Na2Lu4Si8PN17 (Cm, #8) | DFT (r2SCAN) | volume 11.8 A^3/atom
Fe4AlSi (P3m1, #156) | DFT (r2SCAN) | volume 11.6 A^3/atom